1. bare Ru(0001) versus β-Si3N4(0001) with 6.0 OH and 6.0 NH per nm², initial uptake of tricarbonyl(trimethylenemethane)ruthenium after the inhibitor butanal (100 Pa; a full layer wherever it stays), precursor at 10 Pa: transition-state theory on r2SCAN+rVV10 (no better than guessing on published processes) (remark: this method missed its lab check on sticking probabilities; first steps on ideal surfaces, not a film's selectivity; the slab has a lower form; this approach missed its lab check on selectivity; uptake on Ru(0001) may be too high; uptake on hydroxylated Si3N4 may be too low) lg of the uptake rate on Ru(0001) relative to that on hydroxylated Si₃N₄, at 150 °C 3.7, lg of the uptake rate on Ru(0001) relative to that on hydroxylated Si₃N₄, at 250 °C 3.8